{"compound": "La2NiAl", "space_group": "R3m", "method": "r²SCAN", "remark": "metallic, and in good metals electrons carry most of the heat", "B/G": 1.37, "longitudinal wave velocity [km/s]": 3.12, "shear-wave speed c_s [km/s]": 1.90, "average sound velocity [km/s]": 2.10, "Debye temperature θ_D [K]": 215, "amorphous limit of the lattice thermal conductivity [W m-1 K-1]": 0.46}
{"compound": "TaCrB3", "space_group": "Cmcm", "method": "r²SCAN", "remark": "metallic, and in good metals electrons carry most of the heat", "B/G": 1.14, "longitudinal wave velocity [km/s]": 7.60, "shear-wave speed c_s [km/s]": 4.83, "average sound velocity [km/s]": 5.31, "Debye temperature θ_D [K]": 760, "amorphous limit of the lattice thermal conductivity [W m-1 K-1]": 2.2}
{"compound": "C16H26Cl2N2O16", "space_group": "P-1", "method": "r2SCAN+rVV10", "B/G": 2.69, "longitudinal wave velocity [km/s]": 4.24, "shear-wave speed c_s [km/s]": 2.11, "average sound velocity [km/s]": 2.37, "Debye temperature θ_D [K]": 342, "amorphous limit of the lattice thermal conductivity [W m-1 K-1]": 1.1}
{"compound": "BaLa2In2Se7", "space_group": "Pbam", "method": "r2SCAN+rVV10", "B/G": 1.88, "longitudinal wave velocity [km/s]": 3.87, "shear-wave speed c_s [km/s]": 2.16, "average sound velocity [km/s]": 2.40, "Debye temperature θ_D [K]": 237, "amorphous limit of the lattice thermal conductivity [W m-1 K-1]": 0.50}
{"compound": "PbO2", "space_group": "Pnma", "method": "r²SCAN", "B/G": 2.71, "longitudinal wave velocity [km/s]": 4.09, "shear-wave speed c_s [km/s]": 2.03, "average sound velocity [km/s]": 2.28, "Debye temperature θ_D [K]": 287, "amorphous limit of the lattice thermal conductivity [W m-1 K-1]": 0.81}
{"compound": "Hg2CdSe3", "space_group": "Cc", "method": "r2SCAN+rVV10", "B/G": 4.08, "longitudinal wave velocity [km/s]": 3.14, "shear-wave speed c_s [km/s]": 1.35, "average sound velocity [km/s]": 1.52, "Debye temperature θ_D [K]": 148, "amorphous limit of the lattice thermal conductivity [W m-1 K-1]": 0.35}
{"compound": "CsHg(NO3)Cl2", "space_group": "P63/mmc", "method": "r²SCAN", "B/G": 2.41, "longitudinal wave velocity [km/s]": 2.31, "shear-wave speed c_s [km/s]": 1.19, "average sound velocity [km/s]": 1.34, "Debye temperature θ_D [K]": 142, "amorphous limit of the lattice thermal conductivity [W m-1 K-1]": 0.33}
{"compound": "Rb3AlO3", "space_group": "C2/m", "method": "r²SCAN", "B/G": 3.04, "longitudinal wave velocity [km/s]": 3.85, "shear-wave speed c_s [km/s]": 1.84, "average sound velocity [km/s]": 2.07, "Debye temperature θ_D [K]": 229, "amorphous limit of the lattice thermal conductivity [W m-1 K-1]": 0.58}
{"compound": "Mo8Fe", "space_group": "I4/mmm", "method": "r²SCAN", "remark": "metallic, and in good metals electrons carry most of the heat", "B/G": 2.18, "longitudinal wave velocity [km/s]": 6.43, "shear-wave speed c_s [km/s]": 3.43, "average sound velocity [km/s]": 3.83, "Debye temperature θ_D [K]": 459, "amorphous limit of the lattice thermal conductivity [W m-1 K-1]": 1.2}
{"compound": "Sr2Cu(OH)6", "space_group": "P21/c", "method": "r²SCAN", "B/G": 1.89, "longitudinal wave velocity [km/s]": 5.24, "shear-wave speed c_s [km/s]": 2.92, "average sound velocity [km/s]": 3.25, "Debye temperature θ_D [K]": 457, "amorphous limit of the lattice thermal conductivity [W m-1 K-1]": 1.4}
{"compound": "NbVNi6", "space_group": "Pmm2", "method": "r²SCAN", "remark": "metallic, and in good metals electrons carry most of the heat", "B/G": 2.75, "longitudinal wave velocity [km/s]": 6.22, "shear-wave speed c_s [km/s]": 3.08, "average sound velocity [km/s]": 3.46, "Debye temperature θ_D [K]": 456, "amorphous limit of the lattice thermal conductivity [W m-1 K-1]": 1.4}
{"compound": "PrPtAl", "space_group": "Pnma", "method": "r²SCAN", "remark": "metallic, and in good metals electrons carry most of the heat", "B/G": 3.75, "longitudinal wave velocity [km/s]": 3.90, "shear-wave speed c_s [km/s]": 1.73, "average sound velocity [km/s]": 1.95, "Debye temperature θ_D [K]": 210, "amorphous limit of the lattice thermal conductivity [W m-1 K-1]": 0.53}
{"compound": "CaCu4Si2", "space_group": "Cmmm", "method": "r²SCAN", "remark": "metallic, and in good metals electrons carry most of the heat", "B/G": 1.95, "longitudinal wave velocity [km/s]": 5.71, "shear-wave speed c_s [km/s]": 3.15, "average sound velocity [km/s]": 3.51, "Debye temperature θ_D [K]": 426, "amorphous limit of the lattice thermal conductivity [W m-1 K-1]": 1.1}
{"compound": "MoCuAl2", "space_group": "P4/mmm", "method": "r²SCAN", "remark": "metallic, and in good metals electrons carry most of the heat", "B/G": 1.68, "longitudinal wave velocity [km/s]": 6.73, "shear-wave speed c_s [km/s]": 3.88, "average sound velocity [km/s]": 4.30, "Debye temperature θ_D [K]": 532, "amorphous limit of the lattice thermal conductivity [W m-1 K-1]": 1.4}
{"compound": "HfCuSi", "space_group": "Pnma", "method": "r²SCAN", "remark": "metallic, and in good metals electrons carry most of the heat", "B/G": 1.75, "longitudinal wave velocity [km/s]": 5.40, "shear-wave speed c_s [km/s]": 3.08, "average sound velocity [km/s]": 3.42, "Debye temperature θ_D [K]": 413, "amorphous limit of the lattice thermal conductivity [W m-1 K-1]": 1.1}
{"compound": "VRuRh", "space_group": "P63/mmc", "method": "r²SCAN", "remark": "metallic, and in good metals electrons carry most of the heat", "B/G": 2.46, "longitudinal wave velocity [km/s]": 6.39, "shear-wave speed c_s [km/s]": 3.28, "average sound velocity [km/s]": 3.68, "Debye temperature θ_D [K]": 460, "amorphous limit of the lattice thermal conductivity [W m-1 K-1]": 1.3}
{"compound": "Sc3ZrC2Se2", "space_group": "P3m1", "method": "r²SCAN", "remark": "metallic, and in good metals electrons carry most of the heat", "B/G": 1.39, "longitudinal wave velocity [km/s]": 7.08, "shear-wave speed c_s [km/s]": 4.29, "average sound velocity [km/s]": 4.74, "Debye temperature θ_D [K]": 556, "amorphous limit of the lattice thermal conductivity [W m-1 K-1]": 1.4}
{"compound": "YCuGa2", "space_group": "Cmmm", "method": "r²SCAN", "remark": "metallic, and in good metals electrons carry most of the heat", "B/G": 1.77, "longitudinal wave velocity [km/s]": 5.01, "shear-wave speed c_s [km/s]": 2.85, "average sound velocity [km/s]": 3.16, "Debye temperature θ_D [K]": 357, "amorphous limit of the lattice thermal conductivity [W m-1 K-1]": 0.86}
{"compound": "Tl2BiInBr6", "space_group": "R3", "method": "r2SCAN+rVV10", "B/G": 3.77, "longitudinal wave velocity [km/s]": 1.63, "shear-wave speed c_s [km/s]": 0.72, "average sound velocity [km/s]": 0.81, "Debye temperature θ_D [K]": 74, "amorphous limit of the lattice thermal conductivity [W m-1 K-1]": 0.16}
{"compound": "Zr2FeH5", "space_group": "P4/ncc", "method": "r²SCAN", "remark": "metallic, and in good metals electrons carry most of the heat", "B/G": 1.78, "longitudinal wave velocity [km/s]": 6.35, "shear-wave speed c_s [km/s]": 3.60, "average sound velocity [km/s]": 4.00, "Debye temperature θ_D [K]": 585, "amorphous limit of the lattice thermal conductivity [W m-1 K-1]": 1.8}
{"compound": "V5Sb", "space_group": "Cmmm", "method": "r²SCAN", "remark": "metallic, and in good metals electrons carry most of the heat", "B/G": 1.97, "longitudinal wave velocity [km/s]": 5.89, "shear-wave speed c_s [km/s]": 3.24, "average sound velocity [km/s]": 3.62, "Debye temperature θ_D [K]": 441, "amorphous limit of the lattice thermal conductivity [W m-1 K-1]": 1.2}
{"compound": "Sr2Cu4BiAs3", "space_group": "P-4m2", "method": "r²SCAN", "remark": "metallic, and in good metals electrons carry most of the heat", "B/G": 2.89, "longitudinal wave velocity [km/s]": 3.94, "shear-wave speed c_s [km/s]": 1.92, "average sound velocity [km/s]": 2.15, "Debye temperature θ_D [K]": 236, "amorphous limit of the lattice thermal conductivity [W m-1 K-1]": 0.59}
{"compound": "Li2Ni3(P2O7)2", "space_group": "P21/c", "method": "r2SCAN+U", "B/G": 1.73, "longitudinal wave velocity [km/s]": 6.65, "shear-wave speed c_s [km/s]": 3.80, "average sound velocity [km/s]": 4.22, "Debye temperature θ_D [K]": 571, "amorphous limit of the lattice thermal conductivity [W m-1 K-1]": 1.6}
{"compound": "Ta2MoCo", "space_group": "P4/mmm", "method": "r²SCAN", "remark": "metallic, and in good metals electrons carry most of the heat", "B/G": 2.77, "longitudinal wave velocity [km/s]": 4.90, "shear-wave speed c_s [km/s]": 2.42, "average sound velocity [km/s]": 2.71, "Debye temperature θ_D [K]": 323, "amorphous limit of the lattice thermal conductivity [W m-1 K-1]": 0.87}